First-principles data

PBEsol run on Pb5S4Se (I4/m), (110) face, slab thickness = 13.3 Å finished: EA = 3.57 eV
r2SCAN run on Hf3RhCu2Al3 (P31m), Ru substituting for Rh, 1 in 6 finished: ΔE_sub = 0.99 eV
PBEsol run on NbRhPtPd (I-4m2), neutral niobium-on-palladium antisite, 32-atom host supercell finished: density of electronic states g(E) within roughly 0.4 eV on either side of the Fermi level = 0.637 states/eV per atom
LDA run on VMoNbS6, neutral sulfur vacancy (next to 1 Nb and 2 V) in a sheet, 27-atom host supercell finished: net magnetic moment of the simulation cell (spin only) = 1.953 μ_B, max. atomic spin moment ms = 0.484 μ_B
PBEsol run on AgNiTe2 (R-3m) finished: density of electronic states g(E) within roughly 0.4 eV on either side of the Fermi level = 0.540 states/eV per atom
vdW-DF-cx run on Y3Ir2In4 (P-6), neutral hydrogen interstitial defect, 27-atom host supercell finished: density of electronic states g(E) within roughly 0.4 eV on either side of the Fermi level = 0.555 states/eV per atom
r2SCAN run on TiRhP (P31m), neutral rhodium-on-titanium antisite, 27-atom host supercell finished: average displacement of first-nearest-neighbor atoms away from the defect site = 0.003 Å, maximum atomic displacement in the host lattice = 0.076 Å
TASK run on Rb2PbO3 (Pnma), (110) face, slab thickness = 7.9 Å finished: EA = 1.26 eV
r2SCAN+D3(BJ) run on MgSc2SnO6 (R3), substitutional zinc on the magnesium site, 1 in every 4 substituted finished: ΔE_sub = 3.01 eV
r2SCAN run on Cs2CoS2F (P-3m1) finished: lattice parameter a = 3.675 Å, lattice parameter c = 11.34 Å
HSE06 run on Cu4C4N4Se3S (R3m) finished: formation energy from the elements = 0.18 eV/atom
HSE06 run on Co11Si5 (Pm-3m) finished: density of electronic states g(E) within roughly 0.4 eV on either side of the Fermi level = 0.247 states/eV per atom, spin polarisation near the Fermi level = 17.43 %, max. atomic spin moment ms = 1.764 μ_B
LC-ωPBE run on Pb6Sn2Se7Te (Pm), neutral native tin interstitial, 32-atom host supercell (remark: doubtful) finished: computed maximum gap around the Fermi energy = 4.471 eV, computed occupied-unoccupied gap = 4.471 eV
PET-OMat-S (machine-learned potential) run on Fe4CoGa (P4/mmm), (110) face, slab thickness = 8.1 Å finished: surface energy = 1.93 J/m²
PBEsol run on FePd2Au (P4/mmm), (110) face, slab thickness = 3.9 Å finished: electron work function = 5.10 eV
SOGGA run on KAgRuF6 (P312) finished: max. atomic spin moment ms = 1.493 μ_B